The (0001) surface of LaTi6N9 (P-31m) was studied in DFT-r2SCAN, where its surface energy equals 1.11 J m-2.

GaPd2Se4Tl (P4/nmm) was studied in DFT-HSE06, where its computed smallest direct gap equals 0.86 eV, its computed band gap with SOC equals 0.63 eV, its mass density equals 7.03 g cm⁻³ and its E_hull (compound itself excluded from the hull) equals 51 meV atom⁻¹.

Within DFT-r2SCAN, CoIr2 (P-6m2) is found to have a mass density of 18.39 g cm⁻³, an E_hull (compound itself excluded from the hull) of 37 meV atom⁻¹, an E_coh per atom of 6.29 eV/atom and a total density of states (TDOS) at EF of 0.85 per eV per atom.

trirutile O6V2W was studied in r²SCAN+U, where its computed bandgap equals 0.98 eV.

Al2Ba2Se5 (Pbca) was studied in DFT-HSE06, where its computed smallest direct gap equals 3.42 eV and its computed band gap with SOC equals 3.36 eV.

O2Ti (Fd-3m) was studied in DFT-r2SCAN, where its shear modulus equals 80 GPa and its E equals 197 GPa. When O2Ti (phase not stated) is measured, the shear modulus is 115 GPa and the Young's modulus is 280 GPa (typical, dense ceramic).

Hf9N24Ta7 (C2) was studied in DFT-r2SCAN, where its incompressibility equals 253 GPa.

Within DFT-PBEsol, Au3CaCuSi4Y3 (P63/mmc) is found to have a mass density of 7.52 g cm⁻³, an E_hull (compound itself excluded from the hull) of 28 meV atom⁻¹ and a total density of states (TDOS) at EF of 0.28 per eV per atom.

CdClHO (P63mc) was studied in DFT-HSE06, where its computed smallest direct gap equals 4.06 eV.

LiO6Rh3 (Pnnm) was studied in DFT-r2SCAN, where its shear modulus equals 107 GPa and its E equals 277 GPa.

Interstitial Ag (Ag_i) in N2SiZn (Pmc21) was studied in the study of a defect (r²SCAN, against HSE06's band edges, with one trapped carrier's self-interaction removed), where its ΔHf of the defect at EF = E_VBM + Eg/2 in its most favorable growth limit equals 7.33 eV and its Ag_i formation energy (EF at midgap, elemental Ag reference) equals 7.14 eV.

Within RPBE, the (001) Au4Cu6Pd2Y surface (Immm) (remark: on the YPd2Au2 side of (001), nearest to Pd and Y) is found to have a dissociative adsorption barrier of gas-phase CO2 (RPBE) of 0.81 eV, a RPBE activation energy for CO2* dissociation of 1.49 eV, a RPBE energy of the CO2 dissociation transition state relative to the gas-phase molecule and clean surface of 0.81 eV and a final-state energy EFS for CO2 dissociation (adjacent fragments, RPBE) of 0.37 eV.

Nb16Co15Ge16 (I-43m) was studied in DFT-r2SCAN, where its cell volume per atom equals 15.4 Å³/atom.

Within DFT-r2SCAN, the (110) AgAlSe4Sn surface (I-4) is found to have a surface energy of 0.56 J m-2.

Within DFT-r2SCAN, CoSn3 (Cmmm) is found to have an incompressibility of 70 GPa.

Within DFT-r2SCAN, Fe4P12U (Im-3) is found to have a max. atomic moment of 1.91 Bohr magnetons and a spontaneous magnetization of 0.10 T. As measured, it has a saturation moment per atom of 0.112 μB (filled skutterudite, single crystal, 1.9 K, magnetisation reached at 3 T).

Within r²SCAN+U+rVV10, the (110) V2Si2O8(OH)2·H2O surface (P-1) is found to have a surface energy of 0.23 J m-2.

The (101) surface of PaCo (Cmcm) (no spin) was studied in r²SCAN+rVV10, where its work function Φ equals 3.51 eV.

F7HfNi (P21) was studied in r²SCAN+rVV10, where its cell volume per atom equals 11.7 Å³/atom.

C3Pb2Ti4 (P-3m1) was studied in DFT-r2SCAN, where its mass density equals 7.67 g cm⁻³, its E_coh per atom equals 5.93 eV/atom and its total density of states (TDOS) at EF equals 0.466 per eV per atom.

Within DFT-r2SCAN, B2 CuY is found to have a mass density of 6.10 g cm⁻³, an E_hull (compound itself excluded from the hull) of 21 meV atom⁻¹, an E_coh per atom of 4.23 eV/atom and a total density of states (TDOS) at EF of 0.53 per eV per atom.

K2O8P2V (C2/m) was studied in r²SCAN+U (remark: the magnetic order is undecided), where its net magnetic moment μ equals 0.08 Bohr magnetons per atom.

Within a learned potential, on slabs that it relaxed and DFT didn't, CoSb2Zr2 (F-43m) is found to have an average surface energy of the equilibrium crystal shape from slabs relaxed with a machine-learned potential rather than DFT of 1.60 J m-2, a Wulff area fraction of the main facet family from slabs relaxed with a machine-learning potential but not with DFT of 29 %, a Wulff shape flatness (MLIP-relaxed slabs, no DFT relaxation) of 1, a Wulff shape elongation (MLIP-relaxed slabs, no DFT relaxation) of 1 and an ECS sphericity from MLFF-relaxed slabs without DFT relaxation of 0.97.

Within learned potential, on a structure that it relaxed and DFT didn't, the (10-12) Mg3Sc2Sn3 surface (P63/mcm) (slab: large) is found to have a machine-learning force field (MLFF) adsorption energy ΔE_ads of H at a geometry relaxed only with the MLFF of -0.41 eV, a machine-learning force field (MLFF) adsorption energy ΔE_ads of N at a geometry relaxed only with the MLFF of -1.55 eV and a ΔΔE_ads(H − N) with both relaxation and energies from a machine-learning interatomic potential and no DFT relaxation of 1.15 eV.

Within r²SCAN+rVV10, Ge2Si2Sr3Te (I-42m) is found to have a shear modulus of 21 GPa and an E of 53 GPa.

Within DFT-r2SCAN, the (011) N2TaZr3 surface (Cmcm) is found to have a work function Φ of 3.92 eV.

The (0001) surface of WB2S4 (P-6) was studied in r²SCAN+rVV10, where its surface energy equals 0.14 J m-2.

Within the study of a defect (r²SCAN+rVV10, along one configuration coordinate), a substitutional Al impurity at the Si site (Al_Si) in Br2SSi (C2/c) (remark: relaxed again to a volume 11% smaller than its try's) is found to have a full width at half height of the defect luminescence band at room temperature of 0.54 eV and a total Huang-Rhys (HR) factor of the defect centre of 38.3.

The (001) surface of Lu5Cu4Zr10N20 (Cm) was studied in DFT-r2SCAN, where its surface energy equals 0.93 J m-2.

Within DFT-r2SCAN, the (310) Au4BaRb2 surface (I-42d) (remark: may be polar) is found to have a surface energy of 0.32 J m-2.

Within DFT-HSE06, AlF5Li2 (Cmcm) is found to have a computed smallest direct gap of 10.03 eV.

Al4Ga6Ge3P16Zn3 (P-43n) was studied in r²SCAN+rVV10, where its cell volume per atom equals 20.1 Å³/atom.